Calculated properties

r2SCAN on HSE06 geometries run on rutile GeO2 (P42/mnm), Sc on Ge's site, charge 0, spin 1/2, about Cs symmetry finished: total spin-up minus spin-down population of the Ge atoms = -0.04 electrons, total spin-up minus spin-down population of the O atoms = 1.05 electrons, total spin-up minus spin-down population of the Sc atoms = -0.01 electrons
r2SCAN on HSE06 geometries run on C-type Y2O3, Y vacancy defect paired with Y-site Ge (Vac_Y–Ge_Y), q = -1, S = 1/2, 6-fold and 6-fold coordinated Y sites with mean O–Y distances of 2.28 and 2.28 Å, approximate C1 symmetry (remark: this charge is never the stable one) finished: total spin-up minus spin-down population of the Ge atoms = 0.00 electrons, total spin-up minus spin-down population of the O atoms = 1.03 electrons, total spin-up minus spin-down population of the Y atoms = -0.02 electrons
HSE06 run on zinc-blende SiGe (F-43m), Si-site Mn (Mn_Si), ordered alloy phase, charge state q = -1, electron spin 2, defect geometry close to Cs (remark: may be spin-contaminated) finished: total spin-up minus spin-down population of the Ge atoms = -0.41 electrons, total spin-up minus spin-down population of the Mn atoms = 4.46 electrons, total spin-up minus spin-down population of the Si atoms = -0.06 electrons